{"formula": "CsCl-type CsAu", "sg": "Pm-3m", "case": "(110) surface, 15.5 Å film", "xc": "r2SCAN+D4", "valence band maximum below the vacuum level [eV]": 3.92, "observed": "CsAu (Pm-3m): ionisation energy = 4 eV (photoemission threshold)"}
{"formula": "In2TeSe", "sg": "Cm", "case": "2D slab, thickness of 2 layers", "xc": "HSE06@PBE", "remark": "doubtful", "electron affinity (EA) [eV]": 4.09}
{"formula": "Sn2SiGe3", "sg": "Cm", "xc": "PET-OMAD-S (machine-learned potential)", "formation energy [eV atom⁻¹]": 0.05}
{"formula": "TaAs", "sg": "P-6m2", "case": "neutral B at an interstitial site, As-rich environment, 36 atoms per supercell", "xc": "rev-vdW-DF2", "remark": "doubtful: it includes the strain energy of another functional's geometry", "formation enthalpy [eV]": 2.38}
{"formula": "MgZnSe2", "sg": "R-3m", "case": "neutral Mg-on-Zn antisite, 28-atom cell, from the pure elements", "xc": "DFT (PBE)", "formation enthalpy [eV]": -1.74}
{"formula": "MgW", "sg": "Cmmm", "case": "neutral vacant W site, 36-atom simulation cell, -1.5% equibiaxial strain parallel to (001)", "xc": "DFT (PBEsol)", "density of states N(E) averaged over approximately EF ± 0.4 eV [states/eV per atom]": 0.613}
{"formula": "InAl2SbAs2", "sg": "Imm2", "case": "(100) surface, 10.5 Å film", "xc": "DFT-LDA", "surface energy [J m⁻²]": 0.71}
{"formula": "Mo4SSe3Te4", "sg": "Pm", "case": "neutral vacant Se site (site 3 of 3), 24-atom simulation cell, with respect to the elemental phases", "xc": "MACE-MPA-0 (machine-learned potential)", "remark": "doubtful: it includes the strain energy of another functional's geometry", "formation enthalpy [eV]": 2.76}